Simulation summary

## two-atom system of uncharged Rh and Ag in free space, lowest state identified, negative values mean the silver end is negative
scalar-relativistic r2SCAN results
net electric dipole at a pair distance of 0.8 Å: -0.97 D
net electric dipole at a pair distance of 0.9 Å: -1.24 D
net electric dipole at a pair distance of 1 Å: 0.35 D
net electric dipole at a pair distance of 1.1 Å: -0.85 D
net electric dipole at a pair distance of 1.2 Å: -1.22 D
net electric dipole at a pair distance of 1.3 Å: -0.96 D

## gaseous MgCp(OiPr)
PBE0-D3(BJ) results
total dipole moment: 1.25 D
highest occupied molecular orbital (HOMO) energy: -6.71 eV
computed frontier orbital energy gap: 6.17 eV
zero-point energy (ZPE): 476.0 kJ mol⁻¹
standard entropy S° at 298 K: 450 J/(mol K)
harmonic IR peak position of the most intense band: 1272 cm-1

## gaseous TaF4(NHtBu), name: (tert-butylamido)tetrafluorotantalum
ωB97M-V without VV10//ωB97X-D3(BJ) results
permanent electric dipole moment: 3.63 D

## gaseous AlMe2(NHEt)
PBE0-D3(BJ) results
total dipole moment: 0.44 D
highest occupied molecular orbital (HOMO) energy: -6.57 eV
computed frontier orbital energy gap: 6.18 eV
zero-point energy (ZPE): 403.8 kJ mol⁻¹
standard entropy S° at 298 K: 418 J/(mol K)
harmonic IR peak position of the most intense band: 774 cm-1